First-principles data

Sn6/Ti(0001), unreacted with the surface / DFT (PBEsol) (remark: the same calculation in r2SCAN+rVV10 missed its lab check; the program warned about an electronic state; the slab's magnetism may be an artefact) / energy of the heaped or upright form less the flat-lying form: 0.71 eV
adsorbed silver cluster of 4 atoms on clean NiAl(110), unreacted with the surface / r2SCAN+rVV10 (remark: this method missed its lab check; a larger cell may hold a lower, longer shape) / energy of the heaped or upright form less the flat-lying form: 0.50 eV